Simulation summary

| formula | system | theory | remark | energy of an S = 1 state with respect to the S = 0 state [eV] |
|---|---|---|---|---|
| freestanding (001)-oriented monoclinic HfO2 (P21/c) thin film with a thickness of 6 cation layers | bare | r²SCAN+rVV10 | not checked against measurements; rough | 4.6 |